Computed values

According to transition-state theory on optB88-vdW//r2SCAN+rVV10, tetrakis(dimethylamido)hafnium adsorbed on a full inhibitor layer of tris(dimethylamino)(methyl)silane (bound by SiMe(NMe2)3 + H* → SiC5H15N2* + C2H7N; 1.4 per nm²), less one molecule per cell, on amorphous SiO$_2$ surface with an OH density of 4.1 nm⁻² (10 Pa gas pressure, 1.45 nm² cell) (remark: not checked against measurements; one patch of a glass that a learned potential made; the slab has a lower form; with estimated vibrations) has a log10(equilibrium coverage) of the molecularly adsorbed species at 250 °C, as a fraction of sites and with reactions neglected of -1.0.
According to transition-state theory on r2SCAN+rVV10, HfCl4 adsorbed on a full inhibitor layer of acetylacetone (enol) (bound by Hacac → C5H7O2* + ½ H2; 2.4 per nm²) on clean (111) surface of platinum (10 Pa gas pressure, 1.67 nm² cell) (remark: not checked against measurements; with estimated vibrations) has a log10(equilibrium coverage) of the molecularly adsorbed species at 250 °C, as a fraction of sites and with reactions neglected of -2.1.
At the transition-state theory on optB88-vdW//r2SCAN+rVV10 level, bis(ethylcyclopentadienyl)ruthenium adsorbed on a full inhibitor layer of acetic acid (bound by AcOH → C2H3O* + O* + ½ H2; 3.9 per nm²), less one molecule per cell, on bare Mo(110) (1.54 nm² cell, gas at 10 Pa) (remark: not checked against measurements; with estimated vibrations) shows a log10(equilibrium coverage) of the molecularly adsorbed species at 250 °C, as a fraction of sites and with reactions neglected of -2.0.
According to transition-state theory on r2SCAN+rVV10, Mo(CO)6 adsorbed on a full inhibitor layer of thiophene (bound by thiophene → C4H4S*; 2.7 per nm²) on clean (110) surface of tungsten (10 Pa gas pressure, 1.48 nm² cell) (remark: not checked against measurements; with estimated vibrations) has a log10(equilibrium coverage) of the molecularly adsorbed species at 250 °C, as a fraction of sites and with reactions neglected of -7.5.
According to transition-state theory on ωB97M-V//r2SCAN+rVV10, tetrakis(ethylmethylamido)hafnium adsorbed on a full inhibitor layer of butylphosphonic acid (bound by BuPO3H2 + OH* → PC4H10O3* + H2O; 3.3 per nm²) on amorphous HfO$_2$ surface with an OH density of 6.7 nm⁻² (10 Pa gas pressure, 1.19 nm² cell) (remark: not checked against measurements; one patch of a glass that a learned potential made; with estimated vibrations) has a log10(equilibrium coverage) of the molecularly adsorbed species at 250 °C, as a fraction of sites and with reactions neglected of -8.8.
At the transition-state theory on optB88-vdW//r2SCAN+rVV10 level, MoF6 adsorbed on amorphous Al2O3 with 7.2 F per nm² (1.11 nm² cell, gas at 10 Pa) (remark: not checked against measurements; a lower, reacted state exists; includes a rearrangement of the surface; one patch of a glass that a learned potential made; the slab has a lower form) shows a log10(equilibrium coverage) of the molecularly adsorbed species at 250 °C, as a fraction of sites and with reactions neglected of 0.0.
At the transition-state theory on rev-vdW-DF2//r2SCAN+rVV10 level, RuO4 adsorbed on a full inhibitor layer of HCOOH (bound by HCOOH → CHO2* + ½ H2; 6.7 per nm²), less one molecule per cell, on bare Cu(111) (1.48 nm² cell, gas at 10 Pa) (remark: not checked against measurements; with estimated vibrations) shows a log10(equilibrium coverage) of the molecularly adsorbed species at 250 °C, as a fraction of sites and with reactions neglected of 0.0.
According to transition-state theory on r2SCAN+rVV10, RuO4 adsorbed on a full inhibitor layer of butylamine (bound by BuNH2 → C4H11N*; 1.7 per nm²), less one molecule per cell, on amorphous Si$_3$N$_4$ surface with 4.3 NH$_2$ nm⁻² and 4.3 NH nm⁻² (10 Pa gas pressure, 1.16 nm² cell) (remark: not checked against measurements; a better pose may have been missed; one patch of a glass that a learned potential made; the adsorbed precursor is ionized, so this holds only at about one per cell; the slab has a lower form; with estimated vibrations) has a log10(equilibrium coverage) of the molecularly adsorbed species at 250 °C, as a fraction of sites and with reactions neglected of -3.0.
At the transition-state theory on HSE06-D3(BJ)//r2SCAN+rVV10 level, HfCl4 adsorbed on a full inhibitor layer of aniline (bound by aniline + OH* → C6H6N* + H2O; 3.9 per nm²) on amorphous Ta$_2$O$_5$ surface with an OH density of 4.7 nm⁻² (10 Pa gas pressure, 1.27 nm² cell) (remark: not checked against measurements; one patch of a glass that a learned potential made; the slab has a lower form; with estimated vibrations) shows a log10(equilibrium coverage) of the molecularly adsorbed species at 250 °C, as a fraction of sites and with reactions neglected of -6.3.
At the transition-state theory on HSE06-D3(BJ)//r2SCAN+rVV10 level, Si2H6 adsorbed on bare Si(100), with buckled dimers (p(2×2)) (1.18 nm² cell, gas at 10 Pa) (remark: not checked against measurements) shows a log10(equilibrium coverage) of the molecularly adsorbed species at 250 °C, as a fraction of sites and with reactions neglected of -4.1.
According to transition-state theory on rev-vdW-DF2//r2SCAN+rVV10, (cyclopentadienyl)tris(dimethylamido)hafnium adsorbed on a full inhibitor layer of thiophene (bound by thiophene → C4H4S*; 2.5 per nm²), less one molecule per cell, on bare Ru(0001) (1.57 nm² cell, gas at 10 Pa) (remark: not checked against measurements; with estimated vibrations) has a log10(equilibrium coverage) of the molecularly adsorbed species at 250 °C, as a fraction of sites and with reactions neglected of -9.4.
At the transition-state theory on r2SCAN+rVV10 level, H2 adsorbed on amorphous TiO$_2$ with 4.1 OH/nm², functionalized by O-H* + MoOF$_4$ → O-MoOF$_3$* + HF (10 Pa gas pressure, 1.46 nm² cell) (remark: not checked against measurements; one patch of a glass that a learned potential made; the reference surface relaxed to a lower form) shows a log10(equilibrium coverage) of the molecularly adsorbed species at 250 °C, as a fraction of sites and with reactions neglected of -8.1.
At the transition-state theory on HSE06-D3(BJ)//r2SCAN+rVV10 level, tetrakis(tert-butoxo)hafnium adsorbed on amorphous WO$_3$ surface bearing 4.1 OH groups per square nanometer, a model of the native oxide on W metal (10 Pa gas pressure, 1.46 nm² cell) (remark: not checked against measurements; one patch of a glass that a learned potential made) shows a log10(equilibrium coverage) of the molecularly adsorbed species at 250 °C, as a fraction of sites and with reactions neglected of -4.3.
According to transition-state theory on r2SCAN+rVV10, MoCl5 adsorbed on a full inhibitor layer of butanal (bound by butanal → C4H7O* + H*; 3.8 per nm²), less one molecule per cell, on bare C54-TiSi2(001) (1.57 nm² cell, gas at 10 Pa) (remark: not checked against measurements; a better pose may have been missed; the slab has a lower form; with estimated vibrations) has a log10(equilibrium coverage) of the molecularly adsorbed species at 400 °C, as a fraction of sites and with reactions neglected of -0.4.
According to transition-state theory on rev-vdW-DF2//r2SCAN+rVV10, MoCl5 adsorbed on clean (110) surface of tantalum (10 Pa gas pressure, 1.23 nm² cell) (remark: this method missed its lab check on desorption; a lower, reacted state exists) has a log10(equilibrium coverage) of the molecularly adsorbed species at 250 °C, as a fraction of sites and with reactions neglected of 0.0.
According to transition-state theory on rev-vdW-DF2//r2SCAN+rVV10, (dimethylamino)trimethylsilane adsorbed on bare WC(0001), ending in W (10 Pa gas pressure, 0.88 nm² cell) (remark: not checked against measurements; a lower, reacted state exists) has a log10(equilibrium coverage) of the molecularly adsorbed species at 250 °C, as a fraction of sites and with reactions neglected of -4.4.